DFT results

1T-platinum diselenide in P-3m1, #164, Se_Pt⁰, (0001)-oriented, in-plane biaxial strain of -2%, supercell size 27 atoms by GFN1-xTB (tight binding) => density of states within about 0.4 eV of the Fermi level 0.294 states/eV per atom
Hf2MoSiC4 in P3m1, #156 by DFT-r2SCAN => density of states within about 0.4 eV of the Fermi level 0.487 states/eV per atom
Zr2Ti2Mg3Cd in I4mm, #107 by optB88-vdW => density of states within about 0.4 eV of the Fermi level 0.736 states/eV per atom
ZrCuSiAs in P4/nmm, #129 by DFT-PBEsol => density of states within about 0.4 eV of the Fermi level 0.216 states/eV per atom
vanadium aluminum carbide MAX phase in P6_3/mmc, #194, Al_V⁰, supercell size: 32 atoms by WC => density of states within about 0.4 eV of the Fermi level 0.527 states/eV per atom
NbWS4 in P-6m2, N substituting for S (next to 3 W), 1 in 16 by DFT-PBE => density of states within about 0.4 eV of the Fermi level 0.402 states/eV per atom
Ti2SSe3 in P3m1, #156, H_i⁰, supercell size: 24 atoms by DFT (LDA) => density of states within about 0.4 eV of the Fermi level 0.349 states/eV per atom
fcc Ir in Fm-3m, neutral O interstitial, 27-atom cell by DFT-PBE => density of states within about 0.4 eV of the Fermi level 0.890 states/eV per atom
Ru3RhAl4 in Im-3m, #229, Al_Rh⁰, supercell size: 32 atoms by DFT-PBEsol (remark: doubtful) => density of states within about 0.4 eV of the Fermi level 0.633 states/eV per atom
face-centered cubic gold by DFT-PBEsol => density of states within about 0.4 eV of the Fermi level 0.325 states/eV per atom
BaAlGe in P-6m2, #187, Zn_Al, 1 in every 8, with +2.25% equibiaxial strain parallel to (0001) in the ordered crystal's frame by DFT-PBE => density of states within about 0.4 eV of the Fermi level 0.535 states/eV per atom
SnSi4C3Ge2 in P3m1, #156, Sn_C⁰ (site 2 of 3), supercell size: 30 atoms by DFT-PBEsol => density of states within about 0.4 eV of the Fermi level 0.145 states/eV per atom
SrPd2Ge2 in Fmmm, #69 by DFT-PBEsol => density of states within about 0.4 eV of the Fermi level 0.537 states/eV per atom
TaCr2 in P6_3/mmc, #194 by r²SCAN+SOC => density of states within about 0.4 eV of the Fermi level 0.840 states/eV per atom
TiNbSi4 in F222, Hf substituting for Ti, 1 in 6 by DFT-PBEsol => density of states within about 0.4 eV of the Fermi level 0.269 states/eV per atom
YHfZrTi in Cm, #8 by PW91 => density of states within about 0.4 eV of the Fermi level 1.250 states/eV per atom
ThAu2Al2 in P4/nmm, #129, v_Au⁰ (4-fold site), supercell size: 30 atoms by DFT-PBEsol => density of states within about 0.4 eV of the Fermi level 0.503 states/eV per atom
Hf2ZrNb2S10, Sb substituting for S (site 6 of 10) in a sheet, 10% Sb by r²SCAN+SOC => density of states within about 0.4 eV of the Fermi level 0.307 states/eV per atom
Ti3PdSi4 in Pm, #6 by DFT (LDA) => density of states within about 0.4 eV of the Fermi level 0.637 states/eV per atom
Rh2Bi in Fm-3m, Pb substituting for Bi, 1 in 8 by rSCAN => density of states within about 0.4 eV of the Fermi level 0.533 states/eV per atom
TiHfNbC3 in P3m1, #156, Zr_Hf, Zr doping level: 11.1% by DFT-PBE => density of states within about 0.4 eV of the Fermi level 0.265 states/eV per atom
Cu4TiP2As2 in P4/mmm, #123, v_Cu⁰, supercell size: 36 atoms by DFT (LDA) => density of states within about 0.4 eV of the Fermi level 0.490 states/eV per atom
Sn2GeSi5 in R3m, #160, Al_Si (next to 4 Si), sublattice concentration 1/20 by LAK => density of states within about 0.4 eV of the Fermi level 0.136 states/eV per atom
NiCuZn2 in Pmmm, #47, -2.4% (010) epitaxial strain, {001} in tetragonal indexing by WC => density of states within about 0.4 eV of the Fermi level 0.390 states/eV per atom
Ta3TiSi8 in C222, As substituting for Si (next to 5 Si, 3 Ta and 2 Ti), 6.25% As by LAK => density of states within about 0.4 eV of the Fermi level 0.263 states/eV per atom
Cu5NiAl2 in Pn-3m by DFT-PBE => density of states within about 0.4 eV of the Fermi level 0.376 states/eV per atom
ThCr2Si2-type BaPd2As2, Cs_Ba, sublattice concentration 1/5 by DFT-PBEsol => density of states within about 0.4 eV of the Fermi level 0.568 states/eV per atom
Pt2Bi3 in P63/mmc, Pb substituting for Bi (4-fold site), 16.7% Pb by revPBE => density of states within about 0.4 eV of the Fermi level 0.499 states/eV per atom
V5B2Si in Fmmm, #69, Hf_V (3-fold site), sublattice concentration 1/20 by DFT (LDA) => density of states within about 0.4 eV of the Fermi level 0.494 states/eV per atom
TiNbGe2 in Amm2, Ag substituting for Ti, 25% Ag by DFT (LDA) => density of states within about 0.4 eV of the Fermi level 0.660 states/eV per atom
NbW3S4Se4 in Cm, #8 by GFN1-xTB (tight binding) => density of states within about 0.4 eV of the Fermi level 0.339 states/eV per atom
Ta2F in Fmmm, #69 by r²SCAN+D3(BJ)-ATM => density of states within about 0.4 eV of the Fermi level 0.612 states/eV per atom